First-principles data

According to LDA, BiSbTe<sub>3</sub> in R-3m (remark: doubtful: the gap is so narrow that the bands may be crossed or inverted) has a calculated bandgap of 0.02 eV.